Formula  Symmetry  Case  Method  Remark  Result
K2PdC2  #164  -  r²SCAN  -  E_f -0.06 eV per atom
Sc3HfN4  Pm-3m  -  r²SCAN  -  ρ_calc 6.75 g/cm³; decomposition energy ΔE_d (compound minus competing phases) -1 meV/atom; cohesive energy 6.88 eV per atom; density of states at the Fermi energy 0.14 per eV per atom
Ca2NH (dicalcium nitride hydride)  #62  -  revTPSS  -  E_f -0.85 eV per atom
GeAs2O7  P-1  -  r2SCAN+rVV10  -  electron density-of-states effective mass 0.44 m_e; hole density-of-states effective mass 6.60 m_e; minimum interband spacing to the next-higher band over near-edge electron states 0.57 eV; lightest principal electron mass 0.42 m_e; electron effective mass in the heaviest direction 0.50 m_e; energy of the lowest opposite-spin conduction state above the conduction band minimum 0.00 eV
HfZrAs  I4/mmm  -  r²SCAN  -  ρ_calc 9.80 g/cm³; decomposition energy ΔE_d (compound minus competing phases) 64 meV/atom; cohesive energy 5.90 eV per atom; density of states at the Fermi energy 0.50 per eV per atom
ordered ZnSnSb1.5As0.5  #5  (111) face  r2SCAN+rVV10  -  E_surf 0.64 J m⁻²
LaNi2Zn3  Amm2  (011) surface  RPBE  on the LaZn side of (011), next to La and Zn  RPBE energy barrier for N2 dissociation from the molecularly adsorbed state 0.93 eV; DFT-RPBE N2 dissociation barrier starting from the gas-phase molecule 0.54 eV; DFT-RPBE energy of side-by-side N2 dissociation products -1.12 eV; N2 dissociation TS energy (RPBE) 0.54 eV
SmTiO2N  #7  -  G0W0@r2SCAN  4f levels left out  lowest direct r2SCAN+G0W0 bandgap 3.33 eV; energy difference between the lowest direct and fundamental quasiparticle gaps (G₀W₀, r²SCAN starting point) 0.14 eV
CdInSbTe  #31  -  r2SCAN+rVV10  -  theoretical E_g^dir 0.57 eV
ordered CdSn0.5Ge0.5As2  #82  -  r2SCAN+rVV10  -  E_f -0.15 eV per atom
NaSmS2  R-3m  P on S's site  r2SCAN+rVV10, against HSE06's band edges  4f levels left out  donor ionisation energy (E_C − E_D) 2.51 eV; depth of the impurity acceptor level above the top of the valence band 1.30 eV; ionization energy of the deepest defect level, measured from the nearer band edge 1.30 eV
RaAg2SiS4  #152  -  HSE  -  theoretical electronic band gap 2.79 eV